DFT results

- Zr4Ir3 [No. 166]: r²SCAN unscreened free-carrier plasma energy ħω_p 4.42 eV, ħω of the lowest plasmon 13.24 eV, solar absorptance at zero transmittance 46 %, VLT (10 nm film) 28 %, energy width ΔE of the hyperbolic window 0.00 eV, average interband ε₂ between 800 and 2500 nm 26